Calculated properties

compound & symmetry & case & method & remark & quadrupole coupling constant C$_Q$(²⁷Al) [MHz] & local spin population from Voronoi analysis [electrons] \\
\hline
2H-AlN & - & complex of zinc replacing aluminum and sulfur replacing nitrogen, charge +1, spin 1/2, about Cs symmetry, nucleus: Al with 4 N at 1.89 Å, 2.87 Å from the atom with the most spin & PBEsol on HSE06 geometries & - & 1.30 & -0.002 \\
θ-Al$_2$O$_3$ & C2/m & complex of magnesium replacing aluminum and fluorine replacing oxygen, charge +1, spin 1/2, on the O site with 3 Al at a mean 1.83 Å and the Al site with 6 O at a mean 1.93 Å, about C1 symmetry, nucleus: Al with 6 O at 1.87 to 1.98 Å, 1.98 Å from the atom with the most spin & PBEsol on HSE06 geometries & HSE06, which gave the structure, may spread the hole too far & 3.07 & -0.004 \\